The (010) face of Hf2NbWC4 (space group C2/m) (d_slab = 7.9 Å) was studied in DFT (PBEsol), where its specific surface energy equals 3.39 J m⁻².
The (11-20) face of TlCdSbBr6 (space group P312) (d_slab = 14.3 Å) was studied in hybrid DFT (HSE06), where its specific surface energy equals 0.06 J m⁻².
Within rev-vdW-DF2, the (100) face of CdZn2S3 (space group Imm2) (d_slab = 3.9 Å) (remark: doubtful: it includes the strain energy of another functional's geometry) is found to have a specific surface energy of 0.47 J m⁻².
Within SCAN+rVV10, the (11-20) surface of InAl3P2Sb2 (space group P3m1) (4.2 Å film) (remark: doubtful: it includes the strain energy of another functional's geometry) is found to have a specific surface energy of 0.61 J m⁻².
Within r2SCAN+rVV10+SOC, the (101) face of Pt5Al (space group P4/mmm) (d_slab = 10.8 Å) (remark: doubtful: it includes the strain energy of another functional's geometry) is found to have a specific surface energy of 2.10 J m⁻².
The (010) face of Ba3In4Ge2 (space group C2/m) (d_slab = 9.5 Å) was studied in PET-OMat-S (machine-learned potential), where its specific surface energy equals 0.53 J m⁻².
The (0001) face of Mg4Zn3 (space group P63/m) (d_slab = 6.9 Å) was studied in r2SCAN+D3(BJ)-ATM, where its specific surface energy equals 0.86 J m⁻².
Within hybrid DFT (HSE06), the (10-10) surface of D019 Ti3Sn (space group P63/mmc) (15.2 Å film) (remark: doubtful: it includes the strain energy of another functional's geometry) is found to have a specific surface energy of 1.74 J m⁻².